Calculated properties

Q: What does transition-state theory on rev-vdW-DF2//r²SCAN+rVV10 give for the reaction Si-H* + B2H6 → Si-B2H5* + H2 (ligand exchange on a hydrogen-ended surface) on Si(100)-(2×1)-H with singly H-terminated dimer atoms (1.18 nm² slab cell) (remark: not checked against measurements; other bonds change too)?
A: The base-10 logarithm of the per-site rate (s⁻¹, per free site) of barrier crossing from the gas at 1 Torr and 100 °C is -12.4, the base-10 logarithm of the per-site rate (s⁻¹, per free site) of barrier crossing from the gas at 1 Torr and 200 °C is -9.2, the base-10 logarithm of the per-site rate (s⁻¹, per free site) of barrier crossing from the gas at 1 Torr and 300 °C is -7.1, the base-10 logarithm of the per-site rate (s⁻¹, per free site) of barrier crossing from the gas at 1 Torr and 400 °C is -5.5, the log10 of the surface reaction rate constant in s⁻¹, starting from the adsorbed state, at 100 °C is -4.5 and the log10 of the surface reaction rate constant in s⁻¹, starting from the adsorbed state, at 200 °C is -1.0.